First-principles data

HSE06 hybrid DFT run on BeO (#216) finished: calculated E_gap = 8.70 eV [experiment: BeO (P63mc): band gap 10.5 eV]
r2SCAN meta-GGA run on orthorhombic GdScO₃ finished: equilibrium crystal shape (ECS) elongation = 1.07, equilibrium crystal shape (ECS) flatness = 1.03, average surface energy γ_avg of the Wulff particle = 1.373 J m-2, E_form (5 nm NP) = -3.659 eV atom⁻¹, sphericity of the equilibrium crystal shape = 0.91
r²SCAN+rVV10 run on HfTi₂Ge (#86), NM calculation finished: ΔH_f = -0.48 eV atom⁻¹
r2SCAN meta-GGA run on BaTbAgTe₃ (#63) (remark: 4f moments left out) finished: net magnetization = 0.00 μB per atom
the study of adsorption in HSE06 (starting from r²SCAN's structures) run on orthorhombic CaZrO3 (Pnma), (001) surface finished: E_ads(H) from HSE06 = 1.03 eV
r²SCAN+rVV10, against HSE06's band edges run on orthorhombic PbO, gold dopant on a lead site (Au_Pb) finished: donor ionization energy ΔE_D from the conduction band edge = 1.59 eV, acceptor ionisation energy (E_A − E_V) = 1.37 eV, depth of the defect's deepest level from the nearer band edge = 1.37 eV, peak emission energy E_em of the defect = 0.52 eV, classical energy barrier to non-radiative capture at the defect = 0.06 eV
r2SCAN meta-GGA run on Zr3NbN4 (Pm-3m), (100) surface finished: γ_surf = 1.55 J m-2
the study of a defect in DD-RSH-CAM (on r²SCAN's structures) run on BaSrO2 (R-3m), interstitial C finished: donor level below the CBM (DD-RSH-CAM) = 1.68 eV, defect acceptor level above the VBM (DD-RSH-CAM) = 4.48 eV, DD-RSH-CAM depth of the defect's deepest level from the nearer band edge = 1.68 eV
r²SCAN+rVV10 run on Fe₅Ni₇ (#12) finished: equilibrium crystal shape (ECS) elongation = 1.01, equilibrium crystal shape (ECS) flatness = 1.009, average surface energy γ_avg of the Wulff particle = 2.67 J m-2, E_form (5 nm NP) = 0.166 eV atom⁻¹, sphericity of the equilibrium crystal shape = 0.95
r2SCAN meta-GGA run on Cs₃ScSe₃ (#12) finished: net magnetization = 0.00 μB per atom
r²SCAN+rVV10 run on CeCoSb₂ (#129) finished: K_0 = 64 GPa
HSE06 hybrid DFT run on Rb₂Mn₂C₁₂O₁₂·2H₂O (#14) finished: calculated minimum direct band gap = 3.65 eV
r²SCAN+rVV10 run on UTaC₂ (#166), (101̄4)-oriented surface finished: γ_surf = 2.07 J m-2
r²SCAN+rVV10 run on InMoO₄ (#13) finished: average surface energy γ_avg of the Wulff particle = 0.732 J m-2, percentage of total facet area from the dominant form in the equilibrium morphology = 48 %, equilibrium crystal shape (ECS) flatness = 1.06, equilibrium crystal shape (ECS) elongation = 1.1, sphericity of the equilibrium crystal shape = 0.88, E_form (5 nm NP) = -1.941 eV atom⁻¹
r2SCAN meta-GGA run on CaNiGe (#129) finished: V/N = 19.1 Å^3/atom
r2SCAN meta-GGA run on Ca₃Ir₂In₂ (#57) finished: K_0 = 61 GPa